Computed values

Zr2V2C3N (space group R-3m) by SCAN+rVV10 => E_f -0.83 eV atom⁻¹
MnRh2Ni6 (space group C2/m) by HISS => net spin moment 1.19 μB/atom
Ca3MgMo4O16 (space group C2), +1.5% shear strain between [001] and [010] by r2SCAN => energy difference ΔE with respect to the unstrained lattice -0.327 meV per atom, tangential stress -0.384 GPa
Pb2SnS3 (space group Pmmn), +1% biaxial strain in the (001) plane by HSE06 => calculated minimum direct band gap 1.246 eV, energy difference ΔE with respect to the unstrained lattice 1.941 meV per atom, avg. in-plane stress (+ = tension) 1.209 GPa
In2Ga2S5Se (space group C2) by HSE06 (remark: doubtful: the cell isn't fully relaxed) => cell volume per atom 20.6 A^3/atom
KNCO (space group R3m) by LDA => calculated band gap 4.15 eV
Ga3Al3N5P (space group Pmm2), -1.5% uniaxial strain along [010] by PBEsol => reflectivity at 589 nm 18.36 %, index of refraction n for 589 nm light 2.495, optical constant k at λ = 589 nm 0.102, index of refraction n for 193 nm light 2.479, optical constant k at λ = 193 nm 1.921
LaHI2 (space group P6_3/mmc) by HSE06+BSE => refractive index n at 589 nm with electron-hole interaction 2.479
AlGaS2Te (space group Pmm2) by PBEsol => E_f -0.71 eV atom⁻¹
NbCo6Ti5 (space group Cmmm), at 8 GPa by r2SCAN => lattice parameter a 4.179 angstrom, b 12.55 angstrom, c-axis lattice parameter 5.931 angstrom, crystal density 7.320 g cm⁻³, nearest-neighbor distance averaged over all atoms 2.539 angstrom, shortest bond length from Co to its first coordination sphere 2.527 angstrom
Cu3Ag3Sn2Bi2 (space group Pm) by r2SCAN (remark: doubtful) => density of states within about 0.2 eV of the Fermi energy 0.381 states/eV per atom
Cu2CdHfSe4 (space group I-42m), +0.5% uniaxial strain along [001] by HSE06 => calculated minimum direct band gap 2.123 eV, energy difference ΔE with respect to the unstrained lattice 0.044 meV per atom, axial stress under uniaxial loading (tensile positive) 0.163 GPa